Task: estimate the DFT-PBE result for PdF2-type MgF2 (remark: doubtful: it includes the strain energy of another functional's geometry).
Answer: energy relative to the rutile phase 66.64 meV atom⁻¹